DFT results

Within r²SCAN, an yttrium–magnesium defect pair (Y<sub>Al</sub>–Mg<sub>Al</sub>) in α-Al<sub>2</sub>O<sub>3</sub> (charge -1, atom: Y with 6 O at 2.04 to 2.31 Å, part of the defect) is found to have a ground-state partial charge on yttrium from Bader analysis of 2.17 e.
A silicon–aluminum defect pair (Si<sub>Y</sub>–Al<sub>Y</sub>) in cubic Y<sub>2</sub>O<sub>3</sub> (space group #206) (q = -1, Y sites with Y–O = 2.28 Å (×6) and Y–O = 2.25–2.33 Å (×6), respectively) was studied in r²SCAN, where its Bader effective charge of an individual Y atom at a distance of 4.6 Å from the defect center equals 2.19 e, its Bader effective charge of an individual Y atom at a distance of 4.7 Å from the defect center equals 2.19 e, its Y Bader charge averaged over 2 atoms located 4.9 Å from the center of the defect equals 2.20 e, its Bader effective charge of an individual O atom at a distance of 5.1 Å from the defect center equals -1.46 e and its Bader effective charge of an individual Y atom at a distance of 5.4 Å from the defect center equals 2.20 e.